SevenNet-0+D3(BJ) (machine-learned potential) run on AlInO2Cl2 [Pmm2] (remark: doubtful: the cell and its end members may not have kept one structure) finished: E_mix (ref. InOCl and AlOCl, both Pmmn) = 85.48 meV atom⁻¹